With BEEF-vdW, we obtain for YScSi (space group I4/mmm) (remark: doubtful: the average over energy may be far from the value at the Fermi level itself, and can even change the other way) a density of states within about 0.2 eV of the Fermi level of 1.277 states/eV per atom.
Calculations on NbPtS3Se (space group P3m1) with HSE06 yield a density of states within about 0.2 eV of the Fermi level of 0.320 states/eV per atom.
Calculations on Ge4LaNi2Y (space group Amm2) (biaxially strained by +1.5% in the (001) plane, cell otherwise fixed) with N12 yield a density of states within about 0.2 eV of the Fermi level of 0.483 states/eV per atom.
With rev-vdW-DF2+SOC, we obtain for europium(III) oxybromide (space group P4/nmm) (+0.8% [001] uniaxial strain) a density of states within about 0.2 eV of the Fermi level of 1.753 states/eV per atom, a largest spin moment on one atom of 6.034 μB and a largest orbital moment on one atom, in size of 1.116 μB.